{"compound": "Co-Al-Ga compound Co5Al3Ga3", "space_group": "Imm2", "method": "LDA", "remark": "doubtful: it includes the strain energy of another functional's geometry", "energy of mixing from Co5Ga6 and Co5Al6 in the Immm structure [meV/atom]": -2.758}